According to PBEsol+D3(BJ), Ag substituting for Mg (site 1 of 2) in Mg2Cd3S5 (R3m) (1 in 8) (remark: doubtful: the moment doesn't fit the electron count, so bands are partly filled on this k-mesh) has a total magnetization of the cell of 0.558 Bohr magnetons and a maximum atom-resolved spin moment of 0.111 Bohr magnetons.

At the GGA-PBEsol level, a manganese-for-tantalum substitution in Ta2O5 (#59) (12.5% Mn) shows a total magnetization of the cell of 2 Bohr magnetons and a maximum atom-resolved spin moment of 1.576 Bohr magnetons.

At the GGA-PBEsol level, Fe substituting for Mo in TiTaMoRh (F-43m) (1 in 8) (remark: doubtful) shows a total magnetization of the cell of 1.374 Bohr magnetons and a maximum atom-resolved spin moment of 1.306 Bohr magnetons.

At the GGA-PBEsol level, a neutral tellurium-site vacancy (4-fold site) in Cs2Te3 (#71) (35-atom cell) (remark: doubtful: the moment doesn't fit the electron count, so bands are partly filled on this k-mesh) shows a total magnetization of the cell of 0.753 Bohr magnetons and a maximum atom-resolved spin moment of 0.070 Bohr magnetons.

At the rSCAN level, a thallium-for-silicon substitution (site 3 of 3) in orthorhombic BaSi2 (1 in 16) shows a total magnetization of the cell of 1 Bohr magnetons and a maximum atom-resolved spin moment of 0.090 Bohr magnetons.

According to GGA-PBEsol, a chromium-for-palladium substitution in PdSnF6 (#163) (1 in 6) (remark: doubtful: the cells may be in different spin or electronic states, so their differences needn't come from the stated change) has a total magnetization of the cell of 6 Bohr magnetons.

At the HISS level, a neutral oxygen-site vacancy (next to 3 Fe and 1 Zn) in MnZnFe4O8 (#216) (28-atom cell) shows a total magnetization of the cell of 18 Bohr magnetons and a maximum atom-resolved spin moment of 4.120 Bohr magnetons.

According to SCAN+rVV10, a zirconium-for-niobium substitution in NbVO5 (#62) (1 in 4) (remark: doubtful) has a total magnetization of the cell of 0.500 Bohr magnetons and a maximum atom-resolved spin moment of 0.253 Bohr magnetons.

At the LDA level, a neutral tantalum-site vacancy in LiBa4Ta3O12 (#229) (40-atom cell) shows a total magnetization of the cell of 5 Bohr magnetons and a maximum atom-resolved spin moment of 0.794 Bohr magnetons.

According to rVV10, a neutral iodine-site vacancy in Mn2Cl2BrI (#8) (24-atom cell) (remark: doubtful) has a total magnetization of the cell of 0.264 Bohr magnetons and a maximum atom-resolved spin moment of 4.452 Bohr magnetons.

According to r²SCAN, a neutral Pb-on-Se antisite (next to 3 Mg and 3 Sn) in MgPbSnSe3 (P3m1) (54-atom cell) (remark: doubtful: the moment doesn't fit the electron count, so bands are partly filled on this k-mesh) has a total magnetization of the cell of 1 Bohr magnetons and a maximum atom-resolved spin moment of 0.188 Bohr magnetons.

According to r2SCAN+rVV10, Pb substituting for Bi (site 3 of 3) in BiTeO4 (P1) (1 in 8) (remark: doubtful) has a total magnetization of the cell of 1 Bohr magnetons.

According to GGA-PBEsol, neutral antisite zinc on the sulfur sublattice in Zn4SSe2Te (#82) (32-atom cell) (remark: doubtful: the moment doesn't fit the electron count, so bands are partly filled on this k-mesh) has a total magnetization of the cell of 0.812 Bohr magnetons and a maximum atom-resolved spin moment of 0.093 Bohr magnetons.

According to GGA-PBEsol, Bi substituting for Cd in CdCrF6 (R-3) (1 in 4) has a total magnetization of the cell of 9 Bohr magnetons and a maximum atom-resolved spin moment of 1.908 Bohr magnetons.

At the HSE level, a titanium-for-indium substitution (site 1 of 3) in ScIn3S6 (#146) (1 in 12) shows a total magnetization of the cell of 1 Bohr magnetons and a maximum atom-resolved spin moment of 0.823 Bohr magnetons.

At the r²SCAN level, a neutral Fe vacancy in FeCr2O4 (Cmcm) (42-atom cell) (remark: doubtful: the moment doesn't fit the electron count, so bands are partly filled on this k-mesh) shows a total magnetization of the cell of 3.345 Bohr magnetons and a maximum atom-resolved spin moment of 3.712 Bohr magnetons.

According to r²SCAN, P substituting for B in Ta2FeB2 (P4/mbm) (1 in 12) (remark: doubtful) has a total magnetization of the cell of 12.24 Bohr magnetons.

According to LDA, neutral antisite silicon on the bismuth sublattice in a sheet of SiBiTe3 (30-atom cell) (remark: doubtful) has a total magnetization of the cell of 0.500 Bohr magnetons and a maximum atom-resolved spin moment of 0.112 Bohr magnetons.

According to vdW-DF2, Cd substituting for Nb in LiNbO2 (P63/mmc) (1 in 8) (remark: doubtful) has a total magnetization of the cell of 0.216 Bohr magnetons and a maximum atom-resolved spin moment of 0.047 Bohr magnetons.

At the LDA level, a gallium-for-tin substitution in SnH2F2 (#4) (1 in 6) shows a total magnetization of the cell of 1 Bohr magnetons.

According to MS-PBEl, a neutral Hf vacancy (site 1 of 2) in Hf3GeO8 (P2/m) (24-atom cell) has a total magnetization of the cell of 4 Bohr magnetons and a maximum atom-resolved spin moment of 0.722 Bohr magnetons.

At the optPBE-vdW level, Si substituting for P in LiMnPO5 (P-1) (1 in 4) shows a total magnetization of the cell of 1 Bohr magnetons and a maximum atom-resolved spin moment of 2.502 Bohr magnetons.

According to r²SCAN, a molybdenum-for-copper substitution in CuO (#131) (1 in 16) (remark: doubtful: the cells may be in different spin or electronic states, so their differences needn't come from the stated change) has a total magnetization of the cell of 2.26 Bohr magnetons.

At the r2SCAN+D3(BJ)-ATM level, a neutral Ga vacancy (site 1 of 2) in Mg3Ga2Si3N8 (P-4) (32-atom cell) shows a total magnetization of the cell of 3 Bohr magnetons and a maximum atom-resolved spin moment of 0.495 Bohr magnetons.

At the LDA level, an arsenic-for-carbon substitution in LaCO (#12) (1 in 8) (remark: doubtful: the moment doesn't fit the electron count, so bands are partly filled on this k-mesh) shows a total magnetization of the cell of 0.852 Bohr magnetons and a maximum atom-resolved spin moment of 0.113 Bohr magnetons.

According to PBEsol+D3(BJ), a silver-for-mercury substitution (next to 4 S) in Hg3Zn5S3Se5 (#156) (1 in 9) (remark: doubtful) has a total magnetization of the cell of 0.218 Bohr magnetons and a maximum atom-resolved spin moment of 0.028 Bohr magnetons.

At the r²SCAN level, a neutral Cd vacancy (site 3 of 3) in MgCd3S3Se (P3m1) (32-atom cell) (remark: doubtful) shows a total magnetization of the cell of 0.111 Bohr magnetons and a maximum atom-resolved spin moment of 0.042 Bohr magnetons.

At the r²SCAN level, neutral antisite lanthanum on the barium sublattice in Ba2LaRuO6 (#148) (30-atom cell) (remark: not the ground state) shows a total magnetization of the cell of 8 Bohr magnetons and a maximum atom-resolved spin moment of 1.716 Bohr magnetons.

According to TASK, a rhenium-for-tin substitution in Sn6SiO8 (#119) (1 in 12) has a total magnetization of the cell of 1 Bohr magnetons and a maximum atom-resolved spin moment of 1.012 Bohr magnetons.

At the GGA-PBEsol level, a titanium-for-gallium substitution (site 3 of 6) in Ga6AlP3As4 (#8) (1 in 18) shows a total magnetization of the cell of 1 Bohr magnetons and a maximum atom-resolved spin moment of 0.698 Bohr magnetons.

At the r²SCAN level, Br substituting for Se in a sheet of Mo2S2SeTe (1 in 6) shows a total magnetization of the cell of 1 Bohr magnetons and a maximum atom-resolved spin moment of 0.453 Bohr magnetons.

At the GGA-PBEsol level, a niobium-for-chromium substitution in Cu3Au-type CrPt3 (1 in 8) (remark: doubtful) shows a total magnetization of the cell of 19.4 Bohr magnetons.